DFT results

With DFT-PBEsol, we obtain for Mg3Zn4S5Se2 [R3m] (+2.4% shear strain between [0001] and [11-20]) an energy relative to the unstrained cell of 0.628 meV/atom and a shear stress of 0.387 GPa.

Calculations on tetragonal Na2HgTe2 [I4/mmm] with PET-OMAD-S (machine-learned potential) yield a volume of 35.8 Å³/atom.

Calculations on ZnLaAg2 [R-3m] with DFT (LDA) yield a calculated band gap of 0.00 eV.

Calculations on 9R-BaRuO3 [R-3m] (-3.6% uniaxial strain along [11-20]) with vdW-DF3-opt1 yield an energy relative to the unstrained cell of 9.022 meV/atom and a uniaxial stress, positive in tension of -5.914 GPa.